First-principles data

At the one-shot HSE06 on r2SCAN+rVV10 orbitals and geometries level, a substrate-free ZrO₂ film with a thickness of 6 cation layers, cut parallel to the (001) plane of the polar Pca21 crystal (c as the polar axis, (1×2) cell, adsorbates: 2 OH⁻ (positive face) and 2 H⁺ (negative face), defects per 53 Å² cell: 1 Sr_Zr and 1 V_O, dopant site: outermost cation layer at the negative polar face) (remark: not checked against measurements) shows a solution energy relative to rock-salt SrO and monoclinic ZrO₂ of -1.521 eV per Sr.